Simulation summary

| compound | case | method | remark | result |
|---|---|---|---|---|
| H_i defect in amorphous In-Ga-Mg oxide, cation ratio In:Ga:Mg = 1:1:1 | electron chemical potential at the CBM, ½H2 as the reservoir | hybrid DFT (HSE06) | a learned potential made the glass; not checked against measurements | sample-to-sample standard deviation of the lowest-energy-site formation energy, charge state +1 0.24 eV; sample-to-sample standard deviation of the defect formation energy at the lowest-energy site (q = -1, only hydride configurations counted at q = -1) 0.08 eV |
| NH2/NH-terminated amorphous Si3N4 (4.3 NH2/nm², 4.3 NH/nm²) | band of the Si-N stretch of NH bonded to two Si (mixed with the Si-N stretch of NH2 bonded to Si; one mode per cell) at the reacting site after the step N-H* + Hf(NMe2)4 → N-Hf(NMe2)3* + HNMe2, in-plane cell area of 1.2 nm² | DFT (PBEsol) | such values missed their lab check in r2SCAN+rVV10; one small patch, and a learned potential made the glass; the product may have lower forms | harmonic frequency 857 cm-1 |